{"compound": "reaction Ni(iPr-amd)2* → Ni(CH3CH(CH3)NC(CH3)NC(CH3)CH3)(iPr-amd)* + H* on Al-terminated Ni2Al3(10-11)", "system": "iPr-amd: N,N'-diisopropylacetamidinate", "method": "RPBE//rev-vdW-DF2", "remark": "this method puts whole depositions too far uphill", "reaction energy (each species adsorbed separately) [eV]": -0.10}
{"compound": "amorphous In-Ga oxide (In:Ga = 2:1)", "system": "In atom (bonded to 5 O; to 6 O without the defect; 3.92 Å from the defect) at interstitial H (charge -1; as H on metal; nearest metals Ga at 1.6 Å, In at 2.1 Å, In at 2.6 Å, In at 3.2 Å and In at 3.5 Å)", "method": "LAK on r2SCAN geometries", "remark": "such values missed their lab check, which had only other elements; a learned potential made the glass; usually not the lowest form at this charge", "quadrupole coupling C_Q of ¹¹⁵In [MHz]": 297}
{"compound": "reaction Ni(tmeda)(C2H5)Cl* + H* → Ni(tmeda)Cl* + C2H6* on Al-terminated NiAl(100)", "system": "tmeda: tetramethylethylenediamine", "method": "optB88-vdW//rev-vdW-DF2", "remark": "this method puts whole depositions too far uphill; a bond is so stretched that an adsorbate may be little more than its pieces; a pose with a barely broken bond is lower", "reaction energy (each species adsorbed separately) [eV]": -1.89}
{"compound": "reaction Mo(C6H6)2* → Mo(cyclo[CCHCHCHCHCH])(C6H6)* + H* on Si-terminated tetragonal MoSi2(112) precovered with 4.8 H per nm²", "system": "1.65 nm² cell", "method": "harmonic transition-state theory on optB88-vdW//rev-vdW-DF2", "remark": "the same calculation in rev-vdW-DF2 missed its lab check on clean surfaces' barriers; the surface itself rearranges; any barrier to entering the layer is left out; may be too fast, as any rise to the separated fragments isn't counted", "log10 of the reaction probability per collision from the gas (300 °C, if the layer doesn't block it)": -4.2}